Computed values

1. CsMoReO7 (space group Cc, No. 9), (010) face: r2SCAN+U+rVV10 ionization potential 7.02 eV
2. BaSr2Mg2Cu2P4 (space group P-3m1), (10-13) surface: r²SCAN ionization potential 3.09 eV
3. Ca5Mg4N6 (space group C2/m, No. 12), (001) face: r²SCAN ionization potential 2.66 eV
4. AlVO4 (space group P3121), (01-12) surface: r²SCAN ionization potential 8.21 eV
5. MgGa2SiP4 (space group I-42m, No. 121), (102) face: r²SCAN ionization potential 5.63 eV
6. Cs2Sc4O7 (space group C2/m, No. 12), (100) face: r2SCAN+rVV10 ionization potential 2.78 eV
7. NaCaNd3GeS4 (space group Cm, No. 8), (010) face: r²SCAN (remark: 4f levels left out) ionization potential 3.60 eV
8. X2-scandium oxyorthosilicate (space group C2/c, No. 15), (10-1) face: r²SCAN ionization potential 7.53 eV
9. Nd3BeAlS7 (space group P6_3, No. 173), (10-10) face: r²SCAN (remark: 4f levels left out) ionization potential 6.17 eV
10. Ca2PaN3 (space group C2/c, No. 15), (131) face: r²SCAN ionization potential 3.20 eV
11. Cd14GeTe16 (space group I-42m), (107) surface: r2SCAN+rVV10 ionization potential 5.45 eV
12. Sr2CdF6 (space group I4/mmm, No. 139), (103) face: r2SCAN+rVV10 ionization potential 8.01 eV
13. Mg4ZnO5 (space group C2/m), (31-2) surface: r²SCAN ionization potential 5.20 eV
14. La3AlO6 (space group Cmc2_1, No. 36), (110) face: r²SCAN ionization potential 4.77 eV
15. LaZnPO (space group P4/nmm, No. 129), (102) face: r2SCAN+rVV10 ionization potential 3.92 eV
16. TiCl2 (space group P63/mmc), (0001) surface: r2SCAN+D4 ionization potential 4.48 eV